{"formula": "rhombohedral scandium(III) fluoride", "sg": "R-3c", "xc": "r2SCAN", "electron Frohlich coupling": 7.37, "mean longitudinal polar phonon [meV]": 67}